Simulation summary

HSE12 predicts that Cd₃Se₄Sn in #123 has a density of electronic states g(E) within roughly 0.4 eV on either side of the Fermi level of 0.073 states/eV per atom.
r²SCAN predicts that an oxygen substitutional on chlorine (O_Cl) in ClCuH₃N in #199 (1 in 8) has a unit-cell parameter a of 8.201 Å, a mean separation between the doped site and its nearest neighbour (NN) of 1.739 Å and a change in average atomic volume of -5.655 %.